Q: What does HSEsol give for the (100) facet of SnNiRhLaAs (space group P4/nmm) (8.6 Å film)?
A: The electronic DOS in a window of about ±0.2 eV centered on the Fermi energy is 0.521 states/eV per atom.

Q: What does LAK give for BiLa4AsSe2 (space group P2/m) (remark: doubtful: it includes the strain energy of another functional's geometry)?
A: The formation energy per atom is -1.8 eV atom⁻¹.